Compound, Case, Method, Remark, Result
low-density non-crystalline InGaZnO4 (mass density 5.24 g/cm³), "O atom (neighbours Ga at 1.95 Å (which has 5 O), In at 2.07 Å (5 O), In at 2.07 Å (6 O)), quenched sample no. 6, free of defects, convolved with a 1 eV broadening function, energies calibrated on the observed peak of ZnO", r2SCAN with half a core hole, not checked against measurements; a learned potential made the glass, "O K-edge XANES peak height (absolute cross section, peak 1 of 4) 0.90 Mb; cross section at the 2nd of 4 maxima in the O K-edge NEXAFS 0.82 Mb; O K-edge XAS peak height (absolute cross section, 3rd of 4 peaks) 0.77 Mb; peak absorption cross section σ_peak at the oxygen K edge (4th peak out of 4) 0.83 Mb"
amorphous In-Zn-O with In:Zn = 5:1, "O atom (neighbours Zn at 1.98 Å (which has 4 O), In at 2.08 Å (5 O), In at 2.15 Å (6 O)), quenched sample no. 3, free of defects, convolved with a 1 eV broadening function, energies calibrated on the observed peak of ZnO", LAK with a full core hole on r2SCAN geometries, not checked against measurements; a learned potential made the glass, "O K-edge XANES peak height (absolute cross section, peak 1 of 3) 0.94 Mb; cross section at the 2nd of 3 maxima in the O K-edge NEXAFS 0.70 Mb; O K-edge XAS peak height (absolute cross section, 3rd of 3 peaks) 0.40 Mb"